First-principles data

We ran PBEsol on trigonal Sr₂RhGa₆ (10-10) [P-3m1] (d_slab = 10.4 Å) and found that its electronic density of states near the Fermi level (within about 0.2 eV) is 0.469 states/eV per atom.
We ran r2SCAN on a (001) film of Sc3Ga2N5 (about 8 Å thick ({110} on the underlying cubic axes), with P for the outermost N) and found that its electronic density of states near the Fermi level (within about 0.2 eV) is 0.215 states/eV per atom.
We ran PBEsol on tetragonal KRh₂P₂ [I4/mmm] and found that its electronic density of states near the Fermi level (within about 0.2 eV) is 0.297 states/eV per atom.
When Ca2Pd6Sn [P-3m1] is calculated with TM, the electronic density of states near the Fermi level (within about 0.2 eV) is 0.406 states/eV per atom.
We ran MS1 on tetragonal CrIr₄ [I4/m] and found that its electronic density of states near the Fermi level (within about 0.2 eV) is 0.912 states/eV per atom.
When a (10-10) surface slab of MgCu₃Zn₂ (roughly 11 Å in thickness, outermost Cu sites occupied by Ag) is calculated with SG4 (remark: doubtful), the electronic density of states near the Fermi level (within about 0.2 eV) is 0.386 states/eV per atom.
We ran rVV10 on monoclinic ThBrCl [P2₁/m] (remark: doubtful) and found that its electronic density of states near the Fermi level (within about 0.2 eV) is 0.491 states/eV per atom.
We ran PBEsol on tetragonal Mn₅ZnGa₂ (100) [I4/mmm] (d_slab = 5.6 Å) (remark: doubtful: the cells may be in different spin or electronic states, so their differences needn't come from the stated change) and found that its electronic density of states near the Fermi level (within about 0.2 eV) is 0.734 states/eV per atom and its DOS spin polarization near EF is 1.28 %.
When tetragonal Ru₂Co₂CuAl₅ [P4/mmm] is calculated with HISS (remark: doubtful), the electronic density of states near the Fermi level (within about 0.2 eV) is 0.170 states/eV per atom.
We ran r2SCAN on a (11-20) surface slab of PdSnSe₂ (~8 Å thick, indexed on the ordered crystal's axes, outermost Sn replaced by Ge) and found that its electronic density of states near the Fermi level (within about 0.2 eV) is 0.572 states/eV per atom.
When tetragonal Pu₂Ni₂In (100) [P4/mbm] (d_slab = 10.6 Å) is calculated with r2SCAN (remark: not the ground state), the electronic density of states near the Fermi level (within about 0.2 eV) is 1.286 states/eV per atom, the DOS spin polarization near EF is 58.85 % and the highest spin magnetic moment among all atomic sites is 5.352 μ_B.
We ran r2SCAN on tetragonal SrAuZn₃ [I4mm] and found that its electronic density of states near the Fermi level (within about 0.2 eV) is 0.489 states/eV per atom.
When the (100) surface of Nb6WPd [I4/mmm] (4.6 Å film) is calculated with PBEsol, the electronic density of states near the Fermi level (within about 0.2 eV) is 1.333 states/eV per atom.
We ran vdW-DF2 on trigonal CoAuAgSn₂ [P3m1] and found that its electronic density of states near the Fermi level (within about 0.2 eV) is 0.439 states/eV per atom, its DOS spin polarization near EF is -6.54 % and its highest spin magnetic moment among all atomic sites is 0.117 μ_B.
When the (101) surface of Co5BSi2 [I4/mcm] (7.7 Å film) is calculated with r2SCAN, the electronic density of states near the Fermi level (within about 0.2 eV) is 0.456 states/eV per atom, the DOS spin polarization near EF is -28.20 % and the highest spin magnetic moment among all atomic sites is 1.520 μ_B.
When tetragonal Ti₂Pt₂In (100) [P4/mbm] (d_slab = 3.7 Å) is calculated with r2SCAN, the electronic density of states near the Fermi level (within about 0.2 eV) is 1.518 states/eV per atom.